Calculated properties

adsorbate-free β-Si$_{3}$N$_{4}$(0001), surface Si atom (bonded to 3 N, and to Cl of the adsorbate; 0.2 Å below the adsorbate-free surface's top heavy atom) beside reacted BCl3 (split into BCl2 (on N and Si) and Cl (on Si)), 0.67 nm⁻² coverage | r2SCAN+rVV10 (remark: the surface is metastable, as it has a lower form; other products may be lower) | distance from Si to its nearest bonded N neighbour: 1.72 Å | d$_{max}$(Si–N): 1.76 Å | Si–Cl(ads) bond length: 2.03 Å